Computed values

When Pt substituting for Co in CoNiSi4 in R-3m (1 in 4) is calculated with r2SCAN (remark: doubtful: it includes the strain energy of another functional's geometry), the substitution energy E_sub is 0.5 eV.
We ran r2SCAN on Sn substituting for Ga in AlGa3P4 in P-43m (1 in 12) and found that its substitution energy E_sub is 2.2 eV.
We ran PET-OMAD-S (machine-learned potential) on Nb substituting for Ta in TiTaAl6 in Cmmm (1 in 4) and found that its substitution energy E_sub is -0.4 eV.
We ran PET-OMat-S (machine-learned potential) on Rh substituting for Fe in CoFe in R-3m (1 in 16) and found that its substitution energy E_sub is -0.1 eV.
We ran PBEsol on W replacing Sc (site 3 of 3) in ordered Sc₃In₀.₅Al₀.₅C in P4/mmm (1 in 18) and found that its substitution energy E_sub is 1.6 eV.
We ran SCAN on Al replacing Cd in CdH₂O₂ in P-3m1 (under +1% of biaxial strain in the (0001) plane (on the ordered crystal's own axes), 1 in 6) (remark: doubtful: it includes the strain energy of another functional's geometry) and found that its substitution energy E_sub is -2.6 eV.
When Cr replacing Mn in L12 MnPt₃ (1 in 8) is calculated with MACE-MPA-0 (machine-learned potential), the substitution energy E_sub is 0.6 eV.
When Hf replacing Y in B₂Ru₃Y in P6/mmm (1 in 6) is calculated with PBEsol, the substitution energy E_sub is 0.1 eV.
We ran MACE-MPA-0 (machine-learned potential) on Zn replacing Al (next to 8 Al and 4 Ti) in AlGaTi in I-4m2 (1 in 8) and found that its substitution energy E_sub is 0.2 eV.
When Sb replacing Cd (site 2 of 4) in ordered CdSe₀.₇₅Te₀.₂₅ in P3m1 (1 in 16) is calculated with r2SCAN (remark: doubtful), the substitution energy E_sub is 2.6 eV.
We ran r2SCAN on Ge substituting for Ga in GaP in R-3m (1 in 26) (remark: doubtful) and found that its substitution energy E_sub is 1.3 eV.
When P replacing S (site 1 of 3) in ordered MoS₁.₅Se₀.₅ in P-3m1 (1 in 18) is calculated with PBE (remark: doubtful: it includes the strain energy of another functional's geometry), the substitution energy E_sub is 1.6 eV.